MoTe6O6F30 (space group P-1), neutral Te vacancy / r2SCAN+rVV10 / M_tot(with vacancy) − M_tot(pristine) 0.00 μ_B
Mn10AlSi9N20 (space group P1), neutral N vacancy / r2SCAN / M_tot(with vacancy) − M_tot(pristine) 0.72 μ_B
orthorhombic lead mercury ruthenium oxide Pb3HgRu4O14 (space group Pmna), point defect V_O⁰ / r2SCAN / M_tot(with vacancy) − M_tot(pristine) -0.64 μ_B
monoclinic Ba2CoSbO6 (space group C2/m), point defect V_O⁰ / r2SCAN+U / M_tot(with vacancy) − M_tot(pristine) 0.00 μ_B
tetragonal strontium lanthanum aluminum oxide SrLa3Al4O12 (space group P4/mmm), point defect V_O⁰ / r2SCAN / M_tot(with vacancy) − M_tot(pristine) 0.00 μ_B
Rb2AgVTe4 (space group Fddd), neutral Ag vacancy / r2SCAN+rVV10 / M_tot(with vacancy) − M_tot(pristine) 0.00 μ_B
tetragonal TaNiPd2 intermetallic (space group I4/mmm), point defect V_Ni⁰ / r2SCAN / M_tot(with vacancy) − M_tot(pristine) 0.00 μ_B
corundum (alumina), point defect V_O⁰ / PBEsol / M_tot(with vacancy) − M_tot(pristine) 0.00 μ_B
monoclinic WNiPt intermetallic (space group C2/c), point defect V_Ni⁰ / r2SCAN / M_tot(with vacancy) − M_tot(pristine) 0.00 μ_B
rhombohedral calcium gadolinium terbium nitride CaGd3Tb4N8 (space group R-3m), point defect V_N⁰ / r2SCAN (remark: 4f moments left out) / M_tot(with vacancy) − M_tot(pristine) 2.78 μ_B
orthorhombic Zr3NiPt2 intermetallic (space group Cmcm), point defect V_Ni⁰ / r2SCAN / M_tot(with vacancy) − M_tot(pristine) 0.00 μ_B
KTaMo2Se6 (space group P-62m), neutral Se vacancy / r2SCAN+rVV10 / M_tot(with vacancy) − M_tot(pristine) 0.00 μ_B
rhombohedral palladium gold selenide Pd2AuSe6 (space group R-3), point defect V_Se⁰ / r2SCAN+rVV10 / M_tot(with vacancy) − M_tot(pristine) 0.00 μ_B
Zr3Ag2Al (space group P4/mmm), neutral Al vacancy / r2SCAN / M_tot(with vacancy) − M_tot(pristine) 0.00 μ_B
tetragonal Mg9Zn2As4Te5 (space group I-4m2), point defect V_Te⁰ / r2SCAN+rVV10 / M_tot(with vacancy) − M_tot(pristine) 0.00 μ_B
Mn2GaO6 (space group Pnnm), neutral O vacancy / r2SCAN / M_tot(with vacancy) − M_tot(pristine) 0.53 μ_B
Ca4HfN4 (space group P-1), neutral N vacancy / r2SCAN (remark: unsure) / M_tot(with vacancy) − M_tot(pristine) 0.00 μ_B
orthorhombic rubidium copper niobium telluride Rb2CuNbTe4 (space group Fddd), point defect V_Cu⁰ / r2SCAN+rVV10 / M_tot(with vacancy) − M_tot(pristine) 0.00 μ_B
rhombohedral Hf5CN4 (space group R-3m), point defect V_N⁰ / r2SCAN / M_tot(with vacancy) − M_tot(pristine) 0.00 μ_B
monoclinic thallium bismuth indium sulfide TlBi2In3S9 (space group P2_1/m), point defect V_S⁰ / HSE06+D3 / M_tot(with vacancy) − M_tot(pristine) 0.00 μ_B
trigonal YIn5(BO3)6 (space group P-3), point defect V_O⁰ / r2SCAN / M_tot(with vacancy) − M_tot(pristine) 0.00 μ_B
rhombohedral silver tantalate (space group R-3c), point defect V_Ag⁰ / r2SCAN / M_tot(with vacancy) − M_tot(pristine) 0.00 μ_B
cubic hafnium zirconium carbide HfZrC (space group F-43m), point defect V_C⁰ / r2SCAN / M_tot(with vacancy) − M_tot(pristine) 0.00 μ_B
trigonal Sr7Mg2Sb2Te6 (space group P-3m1), point defect V_Te⁰ / r2SCAN+rVV10 / M_tot(with vacancy) − M_tot(pristine) 0.00 μ_B
triclinic zirconium oxide Zr12O23 (space group P1), point defect V_Zr⁰ / r2SCAN / M_tot(with vacancy) − M_tot(pristine) 0.00 μ_B
orthorhombic VSbO5 (space group Pnna), point defect Vac_O⁰ / r2SCAN / M_tot(with vacancy) − M_tot(pristine) 0.00 μ_B
hexagonal Ti2Ge2N (space group P6_3/mmc), point defect V_Ge⁰ / r2SCAN / M_tot(with vacancy) − M_tot(pristine) 0.00 μ_B
tetragonal titanium molybdenum nitride Ti4MoN5 (space group I4/m), point defect V_N⁰ / r2SCAN / M_tot(with vacancy) − M_tot(pristine) 0.00 μ_B
hexagonal beryllium scandium nitride Be9Sc2N8 (space group P6_3/mmc), point defect V_N⁰ / r2SCAN / M_tot(with vacancy) − M_tot(pristine) 0.00 μ_B
hexagonal Ag3MgAlSiO6 (space group P-6c2), point defect V_O⁰ / r2SCAN / M_tot(with vacancy) − M_tot(pristine) 0.00 μ_B
tetragonal cesium zirconium nitride CsZr2N3 (space group I4/mmm), point defect V_N⁰ / r2SCAN / M_tot(with vacancy) − M_tot(pristine) 0.00 μ_B
tetragonal In4Sb3Se (space group I-42m), point defect V_In⁰ / r2SCAN+rVV10 / M_tot(with vacancy) − M_tot(pristine) 0.00 μ_B